First-principles data

Task: estimate the r2SCAN on r2SCAN+rVV10 geometries result for a freestanding ZrO2 membrane with (100) faces and 8 cation layers, derived from the tetragonal P42/nmc polymorph (indexed on a 3.6 × 3.6 × 5.2 Å cell, with 1 H2O taken up on each face per 37 Å² cell) (remark: the same calculation in r2SCAN+rVV10 missed its lab check; it may have no barrier to the lower form; only metastable).
Answer: surface formation energy (mean of both faces, relative to the crystal and free H2O at 0 K) 0.75 J/m²

Task: estimate the one-shot HSE06 on r2SCAN+rVV10 orbitals and geometries result for a Pca2_1 HfO2 (001) slab in vacuum (3 cation layers) (polar axis c, with 1 × (OH⁻ added on the positive face and H⁺ added on the negative face) per 26 Å² cell) (remark: not checked against measurements).
Answer: surface formation energy (mean of both faces, relative to the crystal and free H2O at 0 K) 1.27 J/m², relative energy ΔE taking the bulk m-phase (P21/c) and isolated H2O at 0 K as zero 761.7 meV per cation, bulk energy of the parent phase with respect to monoclinic P21/c bulk 71.9 meV per cation and energy of reaction of the pristine film with H2O, per charge pair formed on its faces (negative if exothermic) -3.305 eV

Q: What does LDA on r2SCAN+rVV10 geometries give for a free-standing (100) slab of nonpolar orthorhombic (Pbcn) Hf0.5Zr0.5O2 with 6 cation layers (indexed on a 4.9 × 5.7 × 5.2 Å cell, Hf and Zr in alternate planes, in-plane lattice relaxed, with areas as cut, bare) (remark: not checked against measurements)?
A: The surface formation energy (mean of both faces) is 2.04 J/m², the excess energy over the monoclinic bulk crystal (space group P21/c) is 822.7 meV per cation, the bulk energy of the parent phase with respect to monoclinic P21/c bulk is 194.4 meV per cation and the absolute vacuum-level difference between the two surfaces is 0.00 eV.